DFT results

Task: estimate the r²SCAN result for LiPt2Be in Fm-3m.
Answer: room-temperature resistivity 2.7 μΩ-cm